r2SCAN with a full core hole run on low-density amorphous InGaZnO4 (5.53 g/cm³), O atom (neighbours Ga at 1.86 Å (which has 4 O), Zn at 1.86 Å (4 O), Ga at 1.90 Å (4 O)), pristine, quenched model 6, 1 eV broadening, energies calibrated against the measured ZnO peak (remark: not checked against measurements; a learned potential made the glass) finished: peak cross-section of the O K-edge absorption (1st of 4 peaks) = 0.89 Mb, peak cross-section of the O K-edge absorption (2nd of 4 peaks) = 1.27 Mb, peak cross-section of the O K-edge absorption (3rd of 4 peaks) = 0.37 Mb, peak cross-section of the O K-edge absorption (4th of 4 peaks) = 0.39 Mb